Computed values

MACE-MPA-0 (machine-learned potential) predicts that the (0001) face of Co2Ni3Cu (#164) (6.1 Å slab) has a surface energy of 1.72 J/m2. r²SCAN gives Zr5TiN6 (C2/m) a density of states within about 0.4 eV of the Fermi level of 0.376 states/eV per atom. r²SCAN gives the (110) face of CsMoO3 (#11) (8.0 Å slab) a surface energy of 0.32 J/m2. PBEsol predicts that a cadmium dopant on a mercury site (site 2 of 2) in Hg2Zn4S3Se3 (#156) (1 out of 8) has a substitution energy of -0.88 eV. HISS predicts that neutral platinum on the lanthanum site in La3Pt2In3 (#189) (supercell of 24 atoms) has a density of states within about 0.4 eV of the Fermi level of 0.516 states/eV per atom. BEEF-vdW gives Se substituting for Te in ZnSb2Te (R3m) (1 in 7) a substitution energy of -0.41 eV. rev-vdW-DF2 predicts that Ta3Nb8 (#12) has a density of states within about 0.4 eV of the Fermi level of 1.409 states/eV per atom. vdW-DF2 gives a neutral Au vacancy in AuCu3 (Pmmm) (32-atom cell, Au-rich) (remark: doubtful: it includes the strain energy of another functional's geometry) a formation energy of -0.64 eV. PBEsol+DMFT gives HfFeGe (I4/mmm) a largest lasting moment of a d shell in the paramagnet of 1.224 μB, a largest instantaneous moment of a d shell of 2.054 μB and a mass enhancement of the quasiparticles of 2.642. r²SCAN predicts that neutral phosphorus on the arsenic site in In2GaP2As (#8) (supercell of 36 atoms) has a mean outward shift of the defect site's first shell of neighbours of -0.059 Å and a largest shift of a host atom of 0.069 Å. BEEF-vdW gives an indium dopant on a zinc site in ordered Ba0.5Sr0.5PdZn (#164) (1 out of 8) a density of states within about 0.4 eV of the Fermi level of 0.449 states/eV per atom. r²SCAN+D3(BJ) predicts that a free-standing 2D crystal of NbTe2 (#194) (3 ML) has a cleavage energy of 0.51 J/m2.